Calculated properties

Calculations on a neutral Se antisite on the S site in rhombohedral Pb₈S₃SeTe₄ (#166) (32-atom supercell, referenced to the pure elements) with r2SCAN meta-GGA yield a defect formation energy of -0.03 eV.
With PBEsol+D3(BJ), we obtain for a neutral N interstitial in β-GaN (32-site supercell, μ_Ga at the Ga-rich limit) (remark: doubtful: it includes the strain energy of another functional's geometry) a defect formation energy of 6.10 eV.
With GGA-PBEsol, we obtain for a neutral Ge vacancy in Mn6BGe2 (P31m) (27-atom cell, from the pure elements) (remark: doubtful) a defect formation energy of 1.98 eV.
Calculations on a neutral missing Ti atom in hexagonal Ti₂NAs (#194) (32-atom supercell, referenced to the pure elements) with r2SCAN+SOC (remark: doubtful: it includes the strain energy of another functional's geometry) yield a defect formation energy of 3.47 eV.
With vdW-DF-cx, we obtain for a neutral missing Ta atom in tetragonal TaMo₂ (#139) (27-site supercell, μ_Ta at the Ta-rich limit) (remark: doubtful: it includes the strain energy of another functional's geometry) a defect formation energy of 5.01 eV.
Calculations on a neutral Y interstitial in rhombohedral Y₈SbAs₃Te₄ (#166) (32-atom supercell, referenced to the pure elements) with r2SCAN+SOC (remark: doubtful: it includes the strain energy of another functional's geometry) yield a defect formation energy of 4.75 eV.
With r2SCAN meta-GGA, we obtain for a neutral Y antisite on the Pt site in hexagonal YPt₂Ni₃ (#191) (36-atom supercell, referenced to the pure elements) (remark: doubtful) a defect formation energy of 0.97 eV.
With PET-OMat-S (machine-learned potential), we obtain for a neutral Os vacancy in RuOsSe4 (P2/m) (24-atom cell, from the pure elements) a defect formation energy of 0.95 eV.
Calculations on a neutral Sn-on-S antisite (site 4 of 6) in Mo2SnS6 (P3m1) (36-atom cell, from the pure elements) with rVV10 yield a defect formation energy of 2.71 eV.
With HSE06 hybrid DFT, we obtain for a neutral missing Pd atom (site 1 of 3) in monoclinic PdNi₂Se₂ (#12) (40-atom supercell, referenced to the pure elements) (remark: doubtful: it includes the strain energy of another functional's geometry) a defect formation energy of 0.74 eV.
Calculations on a neutral missing Ir atom (next to 1 Co and 11 Ir) in tetragonal Ir₈Co (#139) (27-site supercell, μ_Ir at the Ir-rich limit) with r2SCAN meta-GGA yield a defect formation energy of 1.40 eV.
With vdW-DF2, we obtain for a neutral Mo antisite on the Se site (site 4 of 4) in monoclinic Mo₄SSe₄Te₃ (#8) (24-atom supercell, referenced to the pure elements) (remark: doubtful: it includes the strain energy of another functional's geometry) a defect formation energy of 4.15 eV.
Calculations on a neutral Zn interstitial in SrMg4AgZn2 (R-3m) (32-atom cell, from the pure elements) with GGA-PBEsol yield a defect formation energy of -0.50 eV.
With optB88-vdW, we obtain for a neutral missing Ba atom in tetragonal Ba₂CuGa₃Al₄ (#115) (30-atom supercell, referenced to the pure elements) (remark: doubtful: it includes the strain energy of another functional's geometry) a defect formation energy of 3.06 eV.
With r2SCAN meta-GGA, we obtain for a neutral missing Ga atom (site 1 of 3) in monoclinic Ga₅N₂As₃ (#5) (30-atom supercell, referenced to the pure elements) a defect formation energy of 3.45 eV.
Calculations on a neutral missing Ag atom in monoclinic Co₆AgCu (#12) (32-atom supercell, referenced to the pure elements) with GGA-PBEsol yield a defect formation energy of 0.93 eV.
Calculations on a neutral missing N atom in trigonal Zr₆CN₂ (#162) (27-atom supercell, referenced to the pure elements) with TM (remark: doubtful: it includes the strain energy of another functional's geometry) yield a defect formation energy of 4.24 eV.
Calculations on a neutral missing Ge atom (site 1 of 2) in tetragonal ScGe₂TaO₈ (#119) (24-atom supercell, referenced to the pure elements) with r2SCAN+rVV10 yield a defect formation energy of 11.42 eV.
Calculations on a neutral S vacancy (site 2 of 2) in Y4SiSeS2 (P2/m) (32-atom cell, from the pure elements) with r2SCAN-L (remark: doubtful: it includes the strain energy of another functional's geometry) yield a defect formation energy of 4.61 eV.
Calculations on a neutral Bi antisite on the La site in monoclinic Rb₂LaBiSe₄ (#10) (32-atom supercell, referenced to the pure elements) with GGA-PBEsol yield a defect formation energy of 3.99 eV.
With r2SCAN+SOC, we obtain for a neutral W antisite on the Si site (site 1 of 5) in orthorhombic W₃MoGeSi₇ (#44) (36-atom supercell, referenced to the pure elements) (remark: doubtful: it includes the strain energy of another functional's geometry) a defect formation energy of 3.94 eV.
With r2SCAN meta-GGA, we obtain for a neutral missing Zn atom in trigonal Mg₃Y₃IrZn₂ (#157) (27-atom supercell, referenced to the pure elements) a defect formation energy of 1.03 eV.
Calculations on a neutral missing Sr atom (site 2 of 2) in trigonal Sr₃HfAl₂O₉ (#164) (45-atom supercell, referenced to the pure elements) with SevenNet-l3i5 (machine-learned potential) yield a defect formation energy of 8.39 eV.
Calculations on a neutral missing Y atom (next to 1 P, 2 Sb and 3 Te) in rhombohedral Y₈Sb₃PTe₄ (#166) (32-atom supercell, referenced to the pure elements) with GGA-PBEsol yield a defect formation energy of 2.38 eV.
Calculations on a neutral missing Sc atom in hexagonal ScTi₃ (#194) (24-site supercell, μ_Ti at the Ti-rich limit) with HSE06 hybrid DFT (remark: doubtful: it includes the strain energy of another functional's geometry) yield a defect formation energy of 3.61 eV.
Calculations on a neutral H interstitial in orthorhombic Sc₆PtCu₅ (#65) (36-atom supercell, referenced to the pure elements) with PET-OMat-S (machine-learned potential) yield a defect formation energy of -0.43 eV.
With r2SCAN meta-GGA, we obtain for a neutral missing Se atom (site 4 of 8) in a sheet of Zr₂TaSnSe₈ (36-atom supercell, referenced to the pure elements) a defect formation energy of 2.24 eV.
Calculations on a neutral Zr antisite on the Ru site in cubic ZrNbRu₂ (#225) (32-atom supercell, referenced to the pure elements) with SevenNet-l3i5 (machine-learned potential) yield a defect formation energy of 0.85 eV.
Calculations on a neutral N vacancy (site 2 of 3) in ScHf4N5 (R-3m) (30-atom cell, from the pure elements) with HSE06 hybrid DFT (remark: doubtful: it includes the strain energy of another functional's geometry) yield a defect formation energy of 3.38 eV.
Calculations on a neutral missing Au atom (site 2 of 3) in orthorhombic Au₅Cu₃ (#65) (32-site supercell, μ_Au at the Au-rich limit) with PET-OMAD-S (machine-learned potential) yield a defect formation energy of 1.02 eV.
With N12, we obtain for a neutral In interstitial in triclinic In₆GaAs₆Sb (#1) (28-atom supercell, referenced to the pure elements) (remark: doubtful) a defect formation energy of 2.01 eV.
Calculations on a neutral missing Pd atom in triclinic Ba₃PdSn₃ (#2) (28-atom supercell, referenced to the pure elements) with PET-OMAD-S (machine-learned potential) yield a defect formation energy of 1.60 eV.